Calculated properties

[PBEsol] Mg2VIn3S8 (space group R-3m), neutral S vacancy (next to 2 In, 1 Mg and 1 V), 28-atom cell: density of states within about 0.4 eV of the Fermi level = 0.240 states/eV per atom, spin polarisation near the Fermi level = 74.99 %, net spin moment of the cell = 5.644 μB, largest spin moment on one atom = 2.169 μB
[HSE06] Ta4WMo3 (space group Pmmm): density of states within about 0.4 eV of the Fermi level = 0.689 states/eV per atom
[optPBE-vdW] TiNb₃Co₇Cu (space group R3m), substitutional Ag impurity at the Cu site, 1 of 4 replaced: density of states within about 0.4 eV of the Fermi level = 1.395 states/eV per atom
[PBEsol] Hf₂TiVO₈ (space group Imm2): density of states within about 0.4 eV of the Fermi level = 0.297 states/eV per atom, spin polarisation near the Fermi level = 96.38 %, largest spin moment on one atom = 0.911 μB
[PBEsol] Ta₂WMo₂ (space group Fmm2), neutral Ta on the W site, simulation box of 35 atoms: density of states within about 0.4 eV of the Fermi level = 0.624 states/eV per atom
[rSCAN] Hf2TlC (space group P63/mmc): density of states within about 0.4 eV of the Fermi level = 0.258 states/eV per atom
[WC] MgSc2CSb (space group P4/mmm), neutral C interstitial, 30-atom cell: density of states within about 0.4 eV of the Fermi level = 0.382 states/eV per atom
[HSE03] Hf₃Si₂ (space group P4/mbm), substitutional Bi impurity at the Si site, 1 of 12 replaced: density of states within about 0.4 eV of the Fermi level = 0.520 states/eV per atom
[r2SCAN+SOC] Bi₂AsTe (space group R3̄m): density of states within about 0.4 eV of the Fermi level = 0.475 states/eV per atom
[PBEsol] CoNiSi₄ (space group Pmmn): density of states within about 0.4 eV of the Fermi level = 0.200 states/eV per atom
[HSE06] SrScPt₂In (space group I4̄m2), neutral interstitial C, simulation box of 25 atoms: density of states within about 0.4 eV of the Fermi level = 0.423 states/eV per atom
[r2SCAN] LaPdCd (space group P31m), neutral Cd on the La site, simulation box of 27 atoms: density of states within about 0.4 eV of the Fermi level = 0.650 states/eV per atom
[HSE06] FeGaGe (space group Fddd): density of states within about 0.4 eV of the Fermi level = 0.306 states/eV per atom, spin polarisation near the Fermi level = -5.65 %, largest spin moment on one atom = 2.334 μB
[HLE17] RuO₂ (ruthenium oxide) (space group Pa3̄), substitutional As impurity at the O site, 1 of 16 replaced: density of states within about 0.4 eV of the Fermi level = 0.627 states/eV per atom
[LAK] Ti2MoBi (space group P4/mmm): density of states within about 0.4 eV of the Fermi level = 0.644 states/eV per atom
[r2SCAN+D3(BJ)] WNbS4 (space group P-6m2), neutral Nb vacancy, 24-atom cell: density of states within about 0.4 eV of the Fermi level = 0.267 states/eV per atom
[r2SCAN] PbO₂ (lead(IV) oxide) (space group Pnma): density of states within about 0.4 eV of the Fermi level = 0.537 states/eV per atom
[SOGGA11] La₇Zr (space group Fm3̄m), substitutional Lu impurity at the La site (next to 12 La), 1 of 28 replaced: density of states within about 0.4 eV of the Fermi level = 1.572 states/eV per atom
[LDA] Hf3Zr3CN5 (space group P3m1), neutral Hf vacancy (site 1 of 3), 36-atom cell: density of states within about 0.4 eV of the Fermi level = 0.247 states/eV per atom
[LDA] SnSbTe₃ (space group P1̄), neutral Te on the Sn site, simulation box of 30 atoms: density of states within about 0.4 eV of the Fermi level = 0.395 states/eV per atom
[PBEsol] HfMoGa₆ (space group P4/mmm), substitutional Ta impurity at the Hf site, 1 of 4 replaced: density of states within about 0.4 eV of the Fermi level = 0.419 states/eV per atom
[r2SCAN] TaRu3B (space group Pm-3m): density of states within about 0.4 eV of the Fermi level = 0.285 states/eV per atom
[r2SCAN] Ti6InSb2 (space group P-62m), Bi substituting for Sb, 25% Bi: density of states within about 0.4 eV of the Fermi level = 0.720 states/eV per atom
[mBEEF] Sr₂Pd₄As₃Sb (space group P4̄m2), neutral vacancy on the Sr sublattice, simulation box of 30 atoms: density of states within about 0.4 eV of the Fermi level = 0.503 states/eV per atom